Computed values

r2SCAN run on TaTi2C2N [P-3m1, No. 164] finished: DOS near EF (about ±0.4 eV) = 0.340 states/eV per atom
r²SCAN+SOC run on Mo5V3 [P4/mmm, No. 123], W atom occupying a vanadium lattice site (site 1 of 2), substituted fraction x = 1/12 finished: DOS near EF (about ±0.4 eV) = 0.562 states/eV per atom